r²SCAN predicts that Ba2MgSbO6 in Fm-3m has a Ba 5p orbital occupancy per atom of 5.9, an occupied Ba 5p band center relative to the Fermi level of -10.08 eV, a Sb 5s orbital occupancy per atom of 0.6, an occupied Sb 5s band center relative to the Fermi level of -7.36 eV, a Sb 5p orbital occupancy per atom of 1.0 and an occupied Sb 5p band center relative to the Fermi level of -4.10 eV.

HSE06 predicts that Ag2Br3 in C2/m has a highest Ag on-site moment magnitude within atom-centered spheres of 0.24 μB and a highest Br on-site moment magnitude within atom-centered spheres of 0.11 μB.

r2SCAN+rVV10 gives C6H12CaO12Zn in C2/c an effective mass of electrons of 1.60 m_0.

HSE06 predicts that BaSr2CrF8 in P-1 has a calculated band gap of 4.72 eV.

r²SCAN predicts that Pd2PtGe2 in Cmc21 has an absorptive part of the interband relative permittivity at 3 eV of 12 and an absorptive part of the interband relative permittivity at 5 eV of 8.4.

r2SCAN+rVV10 predicts that Ca6AuSb2 in P-62m has a reflectance dip wavelength of 480 nm and a R_min at the reflectivity dip of 20 %.

r2SCAN shifted to the HSE06 gap predicts that CsK2LiH4 in Cmcm has a refractive index na at 589 nm of 1.68, a refractive index nb at 589 nm of 1.69 and a refractive index nc at 589 nm of 1.67.

r²SCAN gives Y4CuZn2Al in R-3m an absorptive part of the interband relative permittivity at 3 eV of 14 and an absorptive part of the interband relative permittivity at 5 eV of 5.6.